Simulation summary

Compound; Case; Functional; Remark; Net Rh growth per cycle (100 °C) [atoms/nm²]; Net Rh growth per cycle (200 °C) [atoms/nm²]; Net Rh growth per cycle (300 °C) [atoms/nm²]; Net Rh growth per cycle (400 °C) [atoms/nm²]
Rh deposition on the (211) face of Rh via thermal ALD half-cycles of Rh(acac)3 and Si2H6; doses: 10 Pa for 2 s then 100 Pa for 10 s, with 5 s purges, acac: acetylacetonate; a mean-field microkinetic model on optB88-vdW//rev-vdW-DF2 (worse than guessing on published processes); "this model missed its lab check; every site acts as a step edge in the model; the model has no sink for the precursor's carbon, so any that stays limits growth; saturation is unsure, as dense layers rebuild the surface; no growth of Rh, with solid RhSi favoured; that may be false, as this functional puts deposition too far uphill"; 0.00; 0.00; 0.00; 0.00